First-principles data

Within WC, HfPdAgSi₂ [I-4m2] is found to have an average DOS within approximately ±0.2 eV of the Fermi level of 0.299 states/eV per atom.
Within LDA, In₃As₂Sb [P6₃mc] is found to have an E_form of -0.15 eV/atom.
Within rVV10, PtSSe [C2/m] (+2.4% biaxial strain in the (100) plane) is found to have a volume of 22.7 A^3/atom.
SbRh₃ [Pm-3m] (-2.4% (001) biaxial strain) was studied in SCAN, where its average DOS within approximately ±0.2 eV of the Fermi level equals 0.456 states/eV per atom, its avg. Fermi velocity v_F equals 3.782 10⁵ m/s, its E_strain equals 23.70 meV/atom and its average in-plane stress (σ_xx + σ_yy)/2 (tensile > 0) equals -9.541 GPa.
Within r2SCAN, LaNiO2 [P4/mmm] (-1% biaxial strain in the (100) plane) (remark: doubtful) is found to have a lowest zone-centre optic mode frequency (negative when imaginary) of 92.61 cm⁻¹.
CdSnS2 [P4/mmm] was studied in rev-vdW-DF2, where its calculated electronic band gap equals 0.00 eV.
ordered K₁.₅Na₀.₅Te [P-4m2] was studied in PBEsol, where its E_form equals -0.95 eV/atom.
chalcopyrite AgGaS₂ [I-42d] (uniaxial [110] strain of +2.4%, laterally clamped) was studied in HSE06, where its average nearest-neighbor distance equals 2.372 Å, its shortest S nearest-neighbour distance equals 2.301 Å and its largest S–ligand distance in the first coordination shell equals 2.614 Å.
zinc blende MgSe [F-43m] (+2% (110) biaxial strain) was studied in r2SCAN, where its calculated E_g (direct) equals 3.080 eV. When unstrained MgSe (zincblende, F-43m) is measured, the band gap is 4.0 eV.
Within LDA, TaBSe [R-3m] is found to have an E_form of -0.85 eV/atom.
Within PET-OMAD-S (machine-learned potential), ZrSn₂O₆ [P-31m] is found to have a Voigt–Reuss–Hill shear modulus of 91.19 GPa, a Young's modulus (Voigt–Reuss–Hill average) of 235.4 GPa, an elastic tensor component C11 of 327.4 GPa, an elastic tensor component C12 of 154.3 GPa, an elastic tensor component C13 of 137.6 GPa and an elastic tensor component C33 of 216.3 GPa.
Within revTPSS, Sc₃In₂Ga [P4/mmm] is found to have an average DOS within approximately ±0.4 eV of the Fermi level of 0.832 states/eV per atom.
Within PBEsol, O3-type NaCoO₂ (+2% (0001) biaxial strain) (remark: doubtful) is found to have an average in-plane stress (σ_xx + σ_yy)/2 (tensile > 0) of 6.956 GPa.
MoRu [Pm-3m] (on the lattice of VRu) was studied in r2SCAN, where its average nearest-neighbor distance equals 2.590 Å and its mean bond length between the Mo site and its 8 nearest neighbours equals 2.590 Å.
Within PET-MAD-S 1.6 (machine-learned potential), AuCuAl [Ama2] is found to have a Voigt–Reuss–Hill shear modulus of 34.69 GPa, a Young's modulus (Voigt–Reuss–Hill average) of 95.46 GPa, a ν_VRH of 0.376, an isotropic aggregate V_P of 3.977 km/s, an aggregate shear-wave velocity V_S of 1.773 km/s and an elastic-constant Debye temperature T_D of 244.7 K.
InAl6Sb3As4 [C2/m] (at 8 GPa) was studied in HSEsol, where its calculated electronic band gap equals 0.00 eV.